{"compound": "Tl2MgZnH6", "space_group": "Fm-3m", "method": "DFT (PBEsol)", "mean electron mass [m_e]": 0.24}
{"compound": "Ni6Ho3Ge2", "space_group": "Im-3m", "method": "DFT (PBE)", "volume [Å³/atom]": 15.6}